At the PET-MAD-S 1.6 (machine-learned potential) level, tetragonal Al4BaSi3 [P4/mmm, no. 123] shows a bulk modulus B_0 of 50 GPa.
At the MACE-MPA-0 (machine-learned potential) level, monoclinic GeSn2N4 [Pm, no. 6] shows a bulk modulus B_0 of 130 GPa.
According to DFT-PBE, Ga2AlPAs2 [Pm] has a bulk modulus B_0 of 68 GPa.
At the MACE-MPA-0+D3(BJ) (machine-learned potential) level, orthorhombic TiHfAl4O10 [Amm2, no. 38] shows a bulk modulus B_0 of 181 GPa.
According to PET-OMat-S (machine-learned potential), hexagonal Co4NbTa [P-6m2, no. 187] has a bulk modulus B_0 of 208 GPa.
At the MACE-MPA-0 (machine-learned potential) level, hexagonal SiC [P-6m2, no. 187] shows a bulk modulus B_0 of 142 GPa. In experiments on SiC (β (3C), F-43m), the bulk modulus is 225 GPa (298 K, from elastic constants).
At the DFT-PBEsol level, RbGaTe2 [P63/mmc] shows a bulk modulus B_0 of 32 GPa.
According to DFT-PBEsol, MgCdSe2 [P3m1] has a bulk modulus B_0 of 49 GPa.
At the PBE+D3(BJ) level, rhombohedral In2TeSe [R3m, no. 160] shows a bulk modulus B_0 of 26 GPa.
According to MACE-MPA-0 (machine-learned potential), trigonal Al3SbAs2 [P3m1, no. 156] has a bulk modulus B_0 of 67 GPa.
According to PET-MAD-S 1.6 (machine-learned potential), monoclinic Al4AsPSb2 [Pm, no. 6] has a bulk modulus B_0 of 60 GPa.
According to DFT-PBEsol, cubic SnC7 [P-43m, no. 215] has a bulk modulus B_0 of 284 GPa.
At the PET-MAD-S 1.6 (machine-learned potential) level, SbWAs3 [R-3c] shows a bulk modulus B_0 of 90 GPa.
According to PBE+D3(BJ), CdCl2-type CdBr2 [R-3m] has a bulk modulus B_0 of 19 GPa.
According to PET-MAD-S 1.6 (machine-learned potential), hexagonal GaInSe3 [P63/mmc, no. 194] has a bulk modulus B_0 of 63 GPa.
At the PET-OMat-S (machine-learned potential) level, PdCo3GeSi3 [R3] shows a bulk modulus B_0 of 181 GPa.